Simulation summary

[the study of a defect (r2SCAN, against HSE06's band edges)] CsAg5Te3 (space group P42/mnm), interstitial H: formation energy of the defect with the Fermi level at mid-gap, under growth conditions that favour it = 1.43 eV
[the study of a defect (r2SCAN+rVV10, against HSE06's band edges)] HfZrBr8 (space group P2), Se on Br's site: formation energy of the defect with the Fermi level at mid-gap, under growth conditions that favour it = 1.10 eV
[the study of a defect (r2SCAN, against HSE06's band edges, with one trapped carrier's self-interaction removed)] ZnBeSnSiN4 (space group I-4), Li on Zn's site: formation energy of the defect with the Fermi level at mid-gap, under growth conditions that favour it = 1.02 eV
[the study of a defect (r2SCAN, against HSE06's band edges)] SnZn2GeAs4 (space group I-4, tetragonal), interstitial H atom: formation energy of the defect with the Fermi level at mid-gap, under growth conditions that favour it = 1.61 eV
[the study of a defect (r2SCAN+rVV10, against HSE06's band edges, with one trapped carrier's self-interaction removed)] wurtzite zinc(II) sulfide, P-for-S substitution: formation energy of the defect with the Fermi level at mid-gap, under growth conditions that favour it = 0.55 eV
[the study of a defect (r2SCAN, against HSE06's band edges)] ZnKP (space group P63/mmc, hexagonal), K vacancy: formation energy of the defect with the Fermi level at mid-gap, under growth conditions that favour it = 0.37 eV
[the study of a defect (r2SCAN+rVV10, against HSE06's band edges)] GaBe2HgCuTe5 (space group P21, monoclinic), interstitial H atom: formation energy of the defect with the Fermi level at mid-gap, under growth conditions that favour it = 1.29 eV
[the study of a defect (r2SCAN, against HSE06's band edges)] ZnCu2SiTeS3 (space group Cm, monoclinic), Ni-for-Cu substitution: formation energy of the defect with the Fermi level at mid-gap, under growth conditions that favour it = 1.09 eV
[the study of a defect (r2SCAN, against HSE06's band edges)] Ca6MgO7 (space group R-3), interstitial Cu: formation energy of the defect with the Fermi level at mid-gap, under growth conditions that favour it = 3.52 eV, Cu_i formation energy (EF at midgap, elemental Cu reference) = 3.52 eV
[the study of a defect (r2SCAN, against HSE06's band edges)] Tm2SrO4 (space group Cmcm, orthorhombic), interstitial H atom: formation energy of the defect with the Fermi level at mid-gap, under growth conditions that favour it = 0.23 eV
[the study of a defect (r2SCAN+rVV10, against HSE06's band edges)] Se2S (space group C2, monoclinic), interstitial H atom: formation energy of the defect with the Fermi level at mid-gap, under growth conditions that favour it = 1.51 eV
[the study of a defect (r2SCAN+rVV10, against HSE06's band edges, with one trapped carrier's self-interaction removed)] beryllium telluride (space group P63mc, hexagonal), Sb-for-Te substitution: formation energy of the defect with the Fermi level at mid-gap, under growth conditions that favour it = 0.26 eV
[the study of a defect (r2SCAN, against HSE06's band edges, with one trapped carrier's self-interaction removed)] Zn4Se3S (space group P-43m, cubic), As-for-Se substitution: formation energy of the defect with the Fermi level at mid-gap, under growth conditions that favour it = 0.55 eV
[the study of a defect (r2SCAN+rVV10, against HSE06's band edges)] α-Bi2O5Se (space group Aem2, orthorhombic), Pb-for-Bi substitution: formation energy of the defect with the Fermi level at mid-gap, under growth conditions that favour it = 0.13 eV
[the study of a defect (r2SCAN+rVV10, against HSE06's band edges, with one trapped carrier's self-interaction removed)] ZnBe3Se4 (space group I-42m), As on Se's site: formation energy of the defect with the Fermi level at mid-gap, under growth conditions that favour it = 0.44 eV
[the study of a defect (r2SCAN+rVV10, against HSE06's band edges)] MoWSeS3 (space group Pnma, orthorhombic), interstitial H atom: formation energy of the defect with the Fermi level at mid-gap, under growth conditions that favour it = 2.00 eV